Simulation summary

| Compound | Symmetry | Case | Theory | Result | lab value |
|---|---|---|---|---|---|
| tetragonal CrB | I41/amd | - | DFT-r2SCAN | a 2.903 angstrom; c-axis lattice parameter 15.60 angstrom; D_calc 6.346 g cm⁻³; mean distance to the closest neighbouring atom 1.959 angstrom; minimum atomic pair distance r_min 1.772 angstrom | a = 2.94, c = 15.72 Å (MoB type (low-temperature modification)), density = 6200 kg/m³, or 6.2 g/cm³ (tetragonal) |
| alpha-quartz SiO2 | P3221 | (0001) surface, 10.9 Å film | LAK | ionisation energy 8.72 eV | SiO2 (amorphous): ionisation energy = 9.4 eV |
| Li4CaPbTa4O14 | Cmmm, #65 | - | DFT-HSE06 | calculated band gap 3.45 eV | - |
| magnesium zinc selenide (MgZnSe2) | R3m, #160 | (11-20)-oriented surface, 6.2 Å thick film | HSE06@PBE | EA 3.36 eV | - |